Relaxed structures from a DFT study of Sr in place of Hf at the head-to-tail 90° domain wall on (011) in polar orthorhombic (Pca21) HfO2

They can include metastable forms and reference structures, such as a clean host or a free molecule. Learned potentials proposed many of the starting structures, and made any amorphous part.

The defect with the wall at one place (Hf87O176Sr, charge -2), relaxed in r2SCAN+rVV10:
264
Lattice="7.1141 5.2312 0 0 10.4624 0 3.5564 -0.0795 39.3342" pbc="T T T"
O 1.424 3.361 0.307
O 1.424 8.592 0.307
O 4.837 3.723 0.77
O 1.606 6.039 0.82
O 4.837 8.955 0.77
O 1.606 11.271 0.82
Hf 6.657 7.96 0.854
Hf 6.657 13.191 0.854
Hf 3.142 2.459 0.961
O 5.013 6.361 1.003
Hf 3.142 7.69 0.961
O 5.013 11.592 1.003
O 6.763 9.694 2.119
O 6.763 14.925 2.119
O 2.932 4.052 2.503
O 2.932 9.284 2.503
Hf 4.813 5.035 2.619
O 7.15 7.103 2.606
Hf 4.813 10.266 2.619
O 7.15 12.334 2.606
Hf 1.311 5.393 2.773
O 3.176 6.649 2.776
Hf 1.311 10.624 2.773
O 3.176 11.88 2.776
O 4.943 8.528 3.85
O 4.943 13.759 3.85
O 1.129 3.801 4.33
O 5.427 5.91 4.341
O 1.129 9.033 4.33
O 5.427 11.141 4.34
Hf 2.984 2.771 4.41
Hf 2.984 8.002 4.41
O 1.403 1.204 4.616
O 1.403 6.435 4.616
Hf 6.638 7.666 4.556
Hf 6.638 12.897 4.556
O 3.166 4.524 5.6
O 3.166 9.755 5.599
O 3.669 7.141 6.105
O 6.439 9.23 6.105
O 3.669 12.372 6.105
O 6.439 14.461 6.105
Hf 1.187 5.04 6.197
Hf 1.187 10.271 6.197
Hf 4.855 5.383 6.324
Hf 4.855 10.614 6.323
O 6.719 6.604 6.397
O 6.72 11.835 6.396
O 1.382 3.28 7.366
O 1.382 8.511 7.366
O 4.648 3.819 7.876
O 1.899 5.898 7.88
O 4.647 9.051 7.876
O 1.899 11.129 7.879
Hf 6.508 8.001 7.977
Hf 6.509 13.232 7.978
Hf 3.072 2.428 8.104
Hf 3.072 7.659 8.104
O 4.93 6.44 8.173
O 4.931 11.672 8.172
O 6.713 4.533 9.129
O 6.713 9.765 9.129
O 2.86 3.984 9.649
O 2.86 9.216 9.649
O 7.231 7.14 9.65
O 7.232 12.372 9.652
Hf 4.721 5.038 9.754
Hf 4.721 10.27 9.753
Hf 1.289 5.38 9.882
Hf 1.289 10.611 9.881
O 3.146 11.827 9.95
O 3.144 6.596 9.951
O 4.931 3.268 10.893
O 4.93 8.501 10.889
O 1.072 3.82 11.419
O 5.448 5.894 11.424
O 1.075 9.055 11.422
O 5.449 11.126 11.425
Hf 2.938 2.765 11.534
Hf 2.938 7.997 11.534
O 1.36 1.212 11.723
O 1.36 6.441 11.726
Hf 6.616 7.653 11.656
Hf 6.62 12.887 11.659
O 3.148 4.537 12.653
O 3.152 9.772 12.657
O 3.666 1.909 13.201
O 6.401 3.982 13.191
O 3.672 7.144 13.197
O 6.395 9.205 13.189
Hf 8.266 10.261 13.306
Hf 8.272 15.504 13.308
Hf 4.828 5.378 13.442
Hf 4.834 10.614 13.437
O 6.689 6.582 13.496
O 6.689 11.818 13.499
O 1.369 3.251 14.416
O 1.371 8.501 14.411
O 1.89 0.656 14.983
O 4.606 3.822 14.965
O 1.903 5.878 14.956
O 4.608 9.048 14.973
Hf 6.486 7.985 15.074
Hf 6.491 13.237 15.073
Hf 3.045 2.423 15.234
Hf 3.035 7.646 15.227
O 4.898 6.45 15.277
O 4.902 11.69 15.278
O 6.67 4.547 16.192
O 6.7 9.759 16.161
O 2.826 3.978 16.737
O 7.311 12.418 16.693
O 7.198 7.149 16.751
O 2.828 9.195 16.772
Hf 4.709 10.266 16.834
Hf 4.682 5.035 16.864
Hf 8.354 5.373 17.01
Hf 8.363 10.613 16.993
O 3.111 1.343 17.091
O 3.123 6.574 17.051
O 4.864 3.3 18.076
O 4.869 8.597 18.152
O 5.6 11.185 18.316
O 5.391 5.913 18.517
O 8.173 9.072 18.494
O 8.101 14.303 18.464
Hf 2.873 2.752 18.675
Hf 2.864 7.989 18.66
Hf 6.583 7.667 18.802
O 8.467 11.681 18.84
Hf 6.598 12.895 18.769
O 8.394 6.422 18.858
O 3.072 4.497 19.908
O 2.817 9.479 20.058
O 6.397 3.957 20.322
O 3.629 7.094 20.33
O 3.34 1.948 20.415
O 6.655 9.028 20.41
Hf 8.157 5.023 20.497
Hf 8.249 10.306 20.474
Sr 4.797 10.461 20.513
Hf 4.795 5.337 20.561
O 6.55 6.565 20.598
O 6.751 11.885 20.632
O 8.357 13.882 21.916
O 8.488 8.751 21.987
O 4.824 3.758 22.165
O 8.444 6.13 22.21
O 8.83 11.298 22.154
Hf 3.097 7.802 22.297
Hf 6.712 7.758 22.283
Hf 6.513 13.056 22.298
Hf 3.132 2.574 22.381
O 4.786 6.263 22.404
O 4.961 8.795 22.391
O 4.827 11.688 22.629
O 3.032 9.575 23.636
O 3.104 4.266 23.844
O 6.779 4.158 23.944
O 6.87 9.38 24.022
Hf 4.941 10.2 24.035
Hf 4.937 5.1 24.088
O 6.698 6.743 24.139
O 2.917 6.958 24.136
Hf 8.56 10.597 24.12
O 6.932 12.033 24.053
O 2.703 1.733 24.156
Hf 8.476 5.351 24.171
O 4.94 3.292 25.393
O 4.902 8.552 25.453
Hf 6.849 7.958 25.842
O 4.561 11.172 25.805
Hf 6.858 13.169 25.808
O 8.688 14.189 25.783
O 4.558 5.936 25.886
O 8.678 8.942 25.868
Hf 3.222 2.434 25.982
Hf 3.212 7.635 26.031
O 8.463 11.566 26.035
O 8.388 6.336 26.061
O 6.705 4.426 27.162
O 6.705 9.674 27.182
O 3.417 4 27.608
Hf 8.649 5.017 27.634
O 6.259 7.087 27.618
O 3.388 9.233 27.607
Hf 8.666 10.237 27.631
O 6.275 12.307 27.585
Hf 5.015 10.58 27.735
O 3.132 1.381 27.823
Hf 5.035 5.344 27.792
O 3.131 6.595 27.872
O 8.508 8.511 28.936
O 8.5 13.739 28.924
Hf 3.359 2.726 29.419
O 5.208 3.759 29.397
O 8.02 5.88 29.378
Hf 3.355 7.966 29.436
O 5.199 8.994 29.39
O 8.015 11.106 29.381
Hf 6.804 7.637 29.544
Hf 6.806 12.852 29.528
O 4.929 11.609 29.616
O 4.934 6.386 29.654
O 3.179 4.465 30.692
O 3.172 9.7 30.694
O 7 3.975 31.17
Hf 5.155 5.012 31.212
O 9.811 7.091 31.153
O 6.993 9.209 31.171
Hf 5.15 10.251 31.198
O 9.8 12.325 31.158
Hf 8.59 5.346 31.327
Hf 8.593 10.574 31.319
O 6.729 6.59 31.422
O 6.717 11.822 31.415
O 4.969 3.276 32.476
O 4.966 8.509 32.468
O 4.479 5.877 32.931
O 8.782 8.996 32.935
O 4.478 11.106 32.929
O 8.784 14.228 32.938
Hf 6.942 7.953 32.99
Hf 6.945 13.181 32.987
Hf 3.27 2.4 33.107
Hf 3.27 7.633 33.109
O 8.516 6.383 33.203
O 8.513 11.612 33.199
O 6.76 4.434 34.299
O 6.76 9.664 34.301
O 3.446 3.972 34.711
O 6.267 7.068 34.702
O 3.447 9.202 34.711
O 6.269 12.299 34.701
Hf 8.739 5.019 34.774
Hf 8.739 10.251 34.773
Hf 5.047 5.322 34.892
Hf 5.046 10.555 34.89
O 3.215 1.361 34.97
O 3.213 6.592 34.97
O 8.57 8.535 36.064
O 8.571 13.766 36.065
O 5.145 3.718 36.494
O 8.161 5.943 36.477
O 5.145 8.949 36.495
O 8.161 11.173 36.477
Hf 3.374 2.665 36.584
Hf 6.834 7.674 36.649
Hf 3.375 7.896 36.585
Hf 6.835 12.904 36.648
O 4.986 6.327 36.761
O 4.987 11.558 36.761
O 6.961 4.065 38.108
O 6.961 9.296 38.108
O 10.297 9.547 38.081
O 10.297 14.779 38.081
O 9.96 6.959 38.319
O 9.96 12.19 38.32
Hf 5.186 5.005 38.368
Hf 5.186 10.236 38.368
Hf 8.568 5.317 38.466
O 6.87 6.681 38.458
Hf 8.569 10.549 38.466
O 6.87 11.912 38.458
